Computed values

GaRhLi2 in F-43m, cubic / DFT-LDA (remark: without LO-TO splitting) / maximum zone-center phonon frequency (no LO-TO splitting): 451 cm⁻¹
La4RuNi3 in Pmm2 / DFT (PBEsol) (remark: without LO-TO splitting) / maximum zone-center phonon frequency (no LO-TO splitting): 151 cm⁻¹
NiCoZr2Si2 in C2/m, monoclinic / PET-OMat-S (machine-learned potential) (remark: without LO-TO splitting) / maximum zone-center phonon frequency (no LO-TO splitting): 378 cm⁻¹
YFe2 in Fd-3m / r2SCAN meta-GGA (remark: doubtful; without LO-TO splitting) / maximum zone-center phonon frequency (no LO-TO splitting): 196 cm⁻¹
Cd4S2SeTe in P3m1, trigonal / Stillinger-Weber (force field) (remark: without LO-TO splitting) / maximum zone-center phonon frequency (no LO-TO splitting): 362 cm⁻¹
AlNi7 in I4/mmm, tetragonal / DFT (PBEsol) (remark: without LO-TO splitting) / maximum zone-center phonon frequency (no LO-TO splitting): 344 cm⁻¹
C10H20MgO12 in P-1, triclinic, at 1 GPa / r2SCAN+D3(BJ) (remark: without LO-TO splitting) / maximum zone-center phonon frequency (no LO-TO splitting): 3618 cm⁻¹
C6H15Cl3CuN2O in Pna21, orthorhombic, at 1.5 GPa / CHGNet 0.3.0+D3(BJ) (machine-learned potential) (remark: without LO-TO splitting) / maximum zone-center phonon frequency (no LO-TO splitting): 3254 cm⁻¹
Hg7Se6Te in R3m / Stillinger-Weber (force field) (remark: without LO-TO splitting) / maximum zone-center phonon frequency (no LO-TO splitting): 214 cm⁻¹
C6H5IN2 in P-1, triclinic / PET-MAD-S 1.6+D3(BJ) (machine-learned potential) (remark: without LO-TO splitting) / maximum zone-center phonon frequency (no LO-TO splitting): 3210 cm⁻¹
CoFe2Zr3 in P4/mmm, tetragonal / SevenNet-l3i5 (machine-learned potential) (remark: without LO-TO splitting) / maximum zone-center phonon frequency (no LO-TO splitting): 240 cm⁻¹
C3Se8 in P-1, triclinic / rVV10 (remark: without LO-TO splitting) / maximum zone-center phonon frequency (no LO-TO splitting): 1406 cm⁻¹
IrRu7 in P4/mmm, tetragonal / DFT (PBEsol) (remark: without LO-TO splitting) / maximum zone-center phonon frequency (no LO-TO splitting): 196 cm⁻¹
Co3Fe3Mn in Fmm2, orthorhombic / MACE-MPA-0 (machine-learned potential) (remark: without LO-TO splitting) / maximum zone-center phonon frequency (no LO-TO splitting): 263 cm⁻¹
Pt15Mn in Pm-3m, cubic / SevenNet-l3i5 (machine-learned potential) (remark: without LO-TO splitting) / maximum zone-center phonon frequency (no LO-TO splitting): 201 cm⁻¹
cubic GaFeMn2 / r2SCAN meta-GGA (remark: doubtful; without LO-TO splitting) / maximum zone-center phonon frequency (no LO-TO splitting): 275 cm⁻¹
Sn3Ni8 in C2/m, monoclinic / DFT (PBEsol) (remark: without LO-TO splitting) / maximum zone-center phonon frequency (no LO-TO splitting): 258 cm⁻¹
Mo2V3 in R-3m, rhombohedral / DFT (PBEsol) (remark: without LO-TO splitting) / maximum zone-center phonon frequency (no LO-TO splitting): 278 cm⁻¹
Li3Pd7 in C2/m, monoclinic / PET-OMat-S (machine-learned potential) (remark: without LO-TO splitting) / maximum zone-center phonon frequency (no LO-TO splitting): 366 cm⁻¹
Al2CoPt2FeMn2 in P-4m2, tetragonal / r2SCAN meta-GGA (remark: doubtful: the run may have ended in a false, metastable or unconverged electronic or spin state; without LO-TO splitting) / maximum zone-center phonon frequency (no LO-TO splitting): 348 cm⁻¹
Zr3Nb2Pt in Cmmm / SevenNet-l3i5 (machine-learned potential) (remark: without LO-TO splitting) / maximum zone-center phonon frequency (no LO-TO splitting): 173 cm⁻¹
InAgAuPd in F-43m, cubic / MACE-MPA-0 (machine-learned potential) (remark: without LO-TO splitting) / maximum zone-center phonon frequency (no LO-TO splitting): 140 cm⁻¹
AlNi4U in F-43m, cubic, +3% biaxial strain in the (001) plane / HSE06 hybrid DFT (remark: without LO-TO splitting) / maximum zone-center phonon frequency (no LO-TO splitting): 370 cm⁻¹
Al2MnTa in P4/mmm, tetragonal / r2SCAN meta-GGA (remark: doubtful: it relaxed to a cell whose proportions differ from the given one's by over 8%; without LO-TO splitting) / maximum zone-center phonon frequency (no LO-TO splitting): 307 cm⁻¹
TiTaCo4Ni2 in Pmm2 / PET-OMat-S (machine-learned potential) (remark: without LO-TO splitting) / maximum zone-center phonon frequency (no LO-TO splitting): 269 cm⁻¹
Cu2MgSiSe4 in I-42m, tetragonal / DFT (PBEsol) (remark: without LO-TO splitting) / maximum zone-center phonon frequency (no LO-TO splitting): 404 cm⁻¹
InGa2AgSc4 in R-3m, rhombohedral / PET-OMat-S (machine-learned potential) (remark: without LO-TO splitting) / maximum zone-center phonon frequency (no LO-TO splitting): 205 cm⁻¹
AlInPSb in P-4m2, tetragonal / DFT (PBEsol) (remark: without LO-TO splitting) / maximum zone-center phonon frequency (no LO-TO splitting): 372 cm⁻¹
ScB4As5 in I-4 / PET-MAD-S 1.6+D3(BJ) (machine-learned potential) (remark: without LO-TO splitting) / maximum zone-center phonon frequency (no LO-TO splitting): 613 cm⁻¹
Fe2CuInTe4 in I-42m, tetragonal / MACE-MPA-0 (machine-learned potential) (remark: without LO-TO splitting) / maximum zone-center phonon frequency (no LO-TO splitting): 196 cm⁻¹
GaScY2N4 in I-4m2, tetragonal / PET-MAD-S 1.6 (machine-learned potential) (remark: without LO-TO splitting) / maximum zone-center phonon frequency (no LO-TO splitting): 555 cm⁻¹
CrAl2TeO8 in Cmmm, orthorhombic / PET-OMat-S (machine-learned potential) (remark: without LO-TO splitting) / maximum zone-center phonon frequency (no LO-TO splitting): 775 cm⁻¹